compound	case	method	remark	common logarithm of the forward rate coefficient in s⁻¹, with zero-point correction, at 125 °C	common logarithm of the forward rate coefficient in s⁻¹, with zero-point correction, at 400 °C	log10(k_rev/s⁻¹) with zero-point energy correction at 125 °C	log10(k_rev/s⁻¹) with zero-point energy correction at 400 °C
As dangling bond (back-bonded to two Ga and one Al) near the Al2O3/As-terminated GaAs(001) interface	1.0 Å into the GaAs from interface 2, the lower As-terminated (001) face of GaAs against Al2O3, total charge 0, reaction: among the atoms of As• + HF, a step that breaks As-H and Al-F and forms As-H and Al-F	r2SCAN+rVV10 + transition-state theory with a kT/h prefactor	one path at one site in one model; a more direct path may be much lower; an end point may not be fully relaxed; more than one step, with one saddle converged; not checked against measurements	-12.0	-1.6	2.2	6.8